Simulation summary

PW91 predicts that YGaN$_2$ (space group P-4m2) (+0.75% biaxial strain in the (110) plane) has a m$_h$* (harmonic average over directions) of 1.510 m_0, a strain energy per atom of 0.578 meV/atom and a mean in-plane stress (negative in compression) of 0.778 GPa.

PBE+D3 predicts that rutile GeO2 (space group P42/mnm) (at 4 GPa) has a m$_h$* (harmonic average over directions) of 1.313 m_0.

mBJ gives MgGeO$_2$ (space group R-3m) a m$_h$* (harmonic average over directions) of 0.666 m_0.

DFT-r2SCAN predicts that cristobalite-type BPO4 (space group I-4) (+2% biaxial strain in the (100) plane) has a m$_h$* (harmonic average over directions) of 3.787 m_0, a strain energy per atom of 4.658 meV/atom and a mean in-plane stress (negative in compression) of 4.172 GPa.

GFN1-xTB (tight binding) gives GeC (space group R-3m) (+1.2% uniaxial strain along [0001]) a m$_h$* (harmonic average over directions) of 0.238 m_0, a strain energy per atom of 1.884 meV/atom and a stress along the uniaxial loading direction (positive for tension) of 3.830 GPa.

TASK predicts that rocksalt CsF (at 2 GPa) has a m$_h$* (harmonic average over directions) of 2.007 m_0.

LDA (VWN) gives 2H-SnS2 (space group P-3m1) (-1.5% biaxial strain in the (0001) plane) a m$_h$* (harmonic average over directions) of 1.030 m_0.

DFT-PBEsol predicts that CdSnS2 (space group P-4m2) has a m$_h$* (harmonic average over directions) of 0.753 m_0.

DFT-r2SCAN predicts that wurtzite BeO (space group P63mc) has a m$_h$* (harmonic average over directions) of 1.045 m_0.

r2SCAN+D3(BJ) gives zinc-blende BeS (space group F-43m) (at 3 GPa) a m$_h$* (harmonic average over directions) of 0.457 m_0.

DFT-PBEsol gives Rb4ICl3 (space group Pm-3m) a m$_h$* (harmonic average over directions) of 1.177 m_0, a Voigt–Reuss–Hill shear modulus of 7.17 GPa, an E$_{Hill}$ of 18.42 GPa, a maximum phonon frequency at Γ (simulation cell) of 127.0 cm⁻¹, a ΔE$_{mix}$ vs. Fm-3m RbCl and Fm-3m RbI of 41.24 meV/atom and a Poisson's ratio (Voigt–Reuss–Hill average) of 0.284.

MS2 predicts that ordered In$_{0.5}$Ga$_{0.5}$N (space group P-4m2) (remark: doubtful: the gap is so narrow that the bands may be inverted) has a m$_h$* (harmonic average over directions) of 0.089 m_0.